First-principles data

When an N DB (neighbors: 2 Ga, 1 Al) with H added, close to the interface between Al₂O₃ and Al₀.₂₅Ga₀.₇₅N(0001) (Al₂O₃/Al₀.₂₅Ga₀.₇₅N interface 2, nitrogen-polar (0001̄) orientation of the Al₀.₂₅Ga₀.₇₅N, 1.3 Å into the Al₀.₂₅Ga₀.₇₅N) is calculated with DFT-r2SCAN (remark: one site in one model; shallow levels aren't counted; a lower structure may be missing), the stable charge across the gap of Al0.25Ga0.75N is 0.00 e.